Computed values

r²SCAN predicts that Ag on Ti's site in tetragonal SrTiO3 (space group I4/mcm) (net spin 1 μB at charge 0 and 2 μB at charge -1) (remark: one charge is never the lowest (negative U); depends on the cell's size; may include a distortion of the host itself; such barriers missed their lab check, and real ones can be far lower) has a classical electron capture barrier at charge 0 from the configuration coordinate diagram of 0.13 eV, a Marcus barrier for conduction-band electron capture by the 0 charge state of 0.20 eV, a ΔE$_{b}$ for hole capture, q = -1 (classical, from potential energy curves along the configuration coordinate) of 0.02 eV and an activation barrier for capture of a hole at charge -1, Marcus model of 0.02 eV.